Calculated properties

Task: estimate the MACE-MPA-0 (machine-learned potential) result for MgLa₂CrO₆ (#148) (-1.6% (0001) biaxial strain).
Answer: strain-induced change in total energy 6.336 meV atom⁻¹ and mean in-plane stress σ_∥ (positive = tensile) -5.275 GPa

Q: What does SCAN+rVV10 give for CsRb2IrO4 (I-4m2)?
A: The net spin moment is 0.25 μB per atom.

Task: estimate the r2SCAN+rVV10 result for scheelite hafnium germanate (+2.4% (110) biaxial strain).
Answer: optical absorption threshold at 10 per micron 5.137 eV, reflectance at 589 nm 12.69 %, index of refraction at 589 nm 2.107, k (589 nm) 0.000, index of refraction at 193 nm 2.606 and k (193 nm) 0.484

Q: What does DFT-r2SCAN give for Ti₂Mo₂N₃ (#139)?
A: The density ρ is 7.289 g/cc, the average nearest-neighbour interatomic distance is 2.094 Å, the lattice parameter a is 4.236 Å, the lattice parameter c is 8.369 Å and the mean distance d_avg of the 4 nearest atoms from the Mo site is 2.105 Å.